Simulation summary

Within r2SCAN, the B(Si)–Al(Si) pair in diamond cubic Si (Fd-3m, no. 227) (charge -1, C3v symmetry) is found to have a mean distance from B to 3 Si neighbours (for the defect's B, 64-site cell, one k-point) of 2.053 Å, a bond length Al-B (at the defect, 64-site cell, one k-point) of 2.246 Å and a net spin moment of 1 μB.
The Cl(C)–B(C) pair in 4H-CSi (P63mc, no. 186) (4H polytype, charge 0, C1 symmetry) was studied in RPBE at r2SCAN's lattice, where its mean distance from B to 3 Si neighbours (for the defect's B) equals 1.890 Å.